Calculated properties

ordered Ba0.75Ca0.25TaIr (I4mm, No. 107) by PBEsol -> N(E) within ~0.4 eV of EF 0.841 states/eV per atom
NbPd2CoSi4 (Pm), on the lattice of ZrPd2CoSi4 by r2SCAN -> N(E) within ~0.2 eV of EF 0.329 states/eV per atom
ScPtCoCu (Pmmm) by optB88-vdW -> net magnetization 0.15 Bohr magnetons per atom
Hf3NiP (Cmcm, No. 63) by PET-OMAD-S (machine-learned potential) (remark: without LO-TO splitting) -> ω_max(Γ) 422 cm-1
zinc-blende Si0.5Sn0.5, +0.75% biaxial strain in the (111) plane by GFN1-xTB (tight binding) -> mean atomic volume 27.7 Å³ per atom
KCO2H (Cmcm), -2% biaxial strain in the (100) plane by optPBE-vdW -> E_strain 1.640 meV per atom, half-trace of the in-plane stress tensor (compression negative) -0.698 GPa
LaCo2B2 (I4/mmm, No. 139) by SCAN (remark: doubtful: it includes the strain energy of another functional's geometry) -> enthalpy of formation -0.46 eV atom⁻¹
IrAgPtNiAl4 (Pmmm) by PBEsol+DMFT -> theoretical energy band gap 0.00 eV
Ba4Cu2Au (P-1, No. 2), P-1 order by PBEsol -> N(E) within ~0.4 eV of EF 0.824 states/eV per atom, total-energy difference E − E(ordered C2/m) -12.88 meV per atom
Hf2SnSSe5 (P3m1), +2% biaxial strain in the (0001) plane, other dimensions held by HSE06+D3 -> mean NN distance 2.662 Å, shortest Se–neighbor distance in the first coordination shell 2.677 Å, longest Se–neighbour distance in the first coordination sphere 2.700 Å
BiTlF6 (R-3) by HSE06 -> theoretical energy band gap 3.95 eV
WAs2 (Pa-3) by PET-MAD-S 1.6 (machine-learned potential) -> compression modulus 150 GPa
Ti2Co3Ni2Al3 (P4mm, No. 99), at 8 GPa by r2SCAN (remark: doubtful: the cells may be in different spin or electronic states, so their differences needn't come from the stated change) -> N(E) within ~0.2 eV of EF 0.590 states/eV per atom, spin polarization near EF 15.35 %, maximum local spin moment 1.104 μB
Rh2MnIn (P4/mmm), spins parallel by PBEsol -> a 3.091 Å, unit cell dimension c 6.198 Å, crystallographic density Dx 10.53 g cm⁻³, mean NN distance 2.649 Å
Mn4C3O (R-3m, No. 166) by HSE06 -> enthalpy of formation -0.04 eV atom⁻¹
Ga5N2Sb3 (R3m) by HSE06 -> theoretical energy band gap 0.00 eV
carbon diselenide (CSe2) (P4_2/mnm, No. 136), at 3 GPa by r²SCAN+D3(BJ) (remark: doubtful) -> theoretical energy band gap 1.58 eV
ordered Cd0.5Hg0.5S (Cm, No. 8) by Stillinger-Weber (force field) -> mean atomic volume 25.0 Å³ per atom
YLuBi (P4/nmm, No. 129) by PBEsol -> N(E) within ~0.2 eV of EF 0.771 states/eV per atom
Ag8Al (I4/mmm) by EAM (force field) -> G_Hill 29.82 GPa, modulus of elasticity (Hill average) 81.37 GPa, elastic modulus C11 151.3 GPa, elastic modulus C12 60.08 GPa, elastic modulus C13 88.77 GPa, elastic modulus C33 121.5 GPa
Pb2MgGeS4 (Pmm2, No. 25) by r2SCAN (remark: doubtful) -> mean NN distance 2.707 Å, unit cell dimension c 8.093 Å
Sc2In2P3F3 (C2, No. 5) by PBEsol0 -> theoretical energy band gap 1.77 eV
Ta8Sb (I4/mmm, No. 139) by r²SCAN+SOC -> mean atomic volume 18.4 Å³ per atom
ordered HfS0.5Se1.5 (P3m1, No. 156) by rev-vdW-DF2 (remark: without LO-TO splitting) -> ω_max(Γ) 298 cm-1
PdCrSe4 (P2/m, No. 10), no spin by r²SCAN+rVV10 -> N(E) within ~0.4 eV of EF 0.814 states/eV per atom
ordered Hf0.2Zr0.8N (I4/mmm, No. 139) by PBEsol -> N(E) within ~0.2 eV of EF 0.322 states/eV per atom
Rb3CoH6 (Fm-3m, No. 225), at 3 GPa by r2SCAN -> a 8.239 Å, crystallographic density Dx 3.818 g cm⁻³, mean NN distance 1.928 Å, ⟨d⟩ from the Co site to its 6 NNs 1.540 Å
Mn2Ta5 (I4/mmm, No. 139) by MACE-MPA-0 (machine-learned potential) -> lowest zone-center optical phonon frequency (negative if imaginary) 45.63 cm-1
molybdenum disulfide (MoS2) (P-6m2, No. 187), at 2 GPa by GFN1-xTB (tight binding) (remark: doubtful: it relaxed to a cell whose proportions differ from the given one's by over 8%) -> effective mass of electrons 0.82 m0; vs lab value: MoS2 (P63/mmc): electron mass 0.85 m_e (approximate, electron-doped surface layer, density of order 1e13 cm-2, ARPES)
CsOsBr6 (R-3m), at 4 GPa by r2SCAN -> maximum local spin moment 2.011 μB
PtMnO2 (R-3m, No. 166), on the lattice of PtCoO2 by PBEsol (remark: doubtful) -> Fermi velocity averaged over the Fermi surface 3.491 10⁵ m/s
Ta3Zr2Fe2 (C2/m) by AM05 -> N(E) within ~0.2 eV of EF 0.912 states/eV per atom